ZrH2Te (space group R3m) / r2SCAN / rigidity modulus: 59.0 GPa / Young's modulus of elasticity: 145 GPa / Poisson's ratio ν: 0.23 / mass per unit volume: 6.44 g/cm3 / bulk modulus (K): 88.8 GPa / AU: 0.53
InPt4Pr (space group #216) / r2SCAN (remark: metallic, and in good metals electrons carry most of the heat) / Pugh's ductility index (B/G): 3.28 / compressional wave velocity: 3.93 km s⁻¹ / S-wave velocity VS: 1.83 km s⁻¹ / mean acoustic wave velocity: 2.06 km s⁻¹ / Debye temperature TD: 231 K / κph,min: 0.60 W/(m·K)